r2SCAN+rVV10 gives the etch step *RuO3 + *Cl → RuO3Cl(g) (the Ru is an adatom, and takes Cl from the terrace) on Ru(0001) with 1.0 Cl per nm² on its terrace (1.01 nm² cell) (remark: not checked against measurements; the open-shell product is less sure) a ΔE_rxn including desorption of the products of 6.87 eV.
r2SCAN+rVV10//rev-vdW-DF2 gives the elementary step HI* → H* + I* on O/Mo(110) (O precoverage 10.7 nm⁻²) (surface cell area 1.12 nm²) (remark: not checked against measurements; the layer rearranges into a lower form than its reference; the layer has a lower arrangement that the search missed) a ΔE of reaction with adsorbates at infinite separation of -1.92 eV.